First-principles data

DFT (LDA) predicts that a neutral H interstitial defect (H(i)) in Pb7Se3Te4 (No. 8) (42-atom simulation cell, with respect to the elemental phases) (remark: doubtful: it includes the strain energy of another functional's geometry) has a formation enthalpy of 1.1 eV.
DFT (PBEsol) predicts that a neutral In-on-Sc antisite (InSc) in Sc2In3GaN6 (No. 12) (36-atom simulation cell, with respect to the elemental phases) has a formation enthalpy of 4.2 eV.